Simulation summary

* (110) surface of germanium with every outermost atom terminated by a single hydrogen atom, etch step (*Ge)(*GeH)2Ge(OH) + H2O(g) + NH3(g) → (*GeH)2Ge(OH)2 + *GeH + NH3(g) (H2O breaking the Ge-Ge back bond, with NH3 as the proton's relay), 1.36 nm² cell: HSE06-D3(BJ)//r²SCAN+rVV10 with a ωB97M-V cluster correction (remark: r2SCAN+rVV10 missed its lab check on barriers; a higher saddle may lie on the way; the saddle covers only a later part of the step) E(TS) − E(adsorbed reactants) 2.02 eV, transition state energy ETS referenced to the free reactants 1.23 eV
* H-terminated Si(100)-(2×1) with one H per dimer atom, reaction Si-H* + SbCl3 → Si-SbCl2* + HCl (ligand exchange on a hydrogen-ended surface), 1.18 nm² cell: ωB97M-V//r²SCAN+rVV10 (remark: not checked against measurements; a lower path may exist) surface reaction barrier from the adsorbed reactant, E_act 2.31 eV, relative energy of the transition state (zero = separated reactants) 1.81 eV, energy barrier of the reverse surface reaction, from adsorbed products 1.89 eV, overall energy barrier including desorption (largest rise from any state to a later one) 2.31 eV
* α-cristobalite SiO2(101) terminated by 4.9 non-geminal single silanol groups per nm², reaction O-H* + Mn(iPr-amd)2 → O-Mn(iPr-amd)* + HiPr-amd (first ligand exchange; iPr-amd = N,N'-diisopropylacetamidinato), 1.63 nm² cell: ωB97M-V//r²SCAN+rVV10 (remark: r2SCAN+rVV10 missed its lab check on barriers; a lower path may exist; a second program differs on some of this step's energies) surface reaction barrier from the adsorbed reactant, E_act 0.18 eV, relative energy of the transition state (zero = separated reactants) -1.15 eV, energy barrier of the reverse surface reaction, from adsorbed products 0.67 eV, overall energy barrier including desorption (largest rise from any state to a later one) 0.94 eV
* β-Si3N4(0001) slab with 6.0 NH2 and 6.0 NH surface sites per nm², reaction N-InMe(NH2)* + NH3 → N-In(NH2)2* + CH4 (co-reactant's ligand exchange; following N-H* + InMe3 → N-InMe2* + CH4 and then N-InMe2* + NH3 → N-InMe(NH2)* + CH4; the grafted In is bonded to one N and two NH2 of the surface), 1.50 nm² cell: r²SCAN+rVV10 (remark: this method missed its lab check on barriers) E(TS) − E(adsorbed reactants) 1.53 eV, transition state energy ETS referenced to the non-interacting reactants 1.12 eV, reverse energy barrier from the product state before desorption 1.77 eV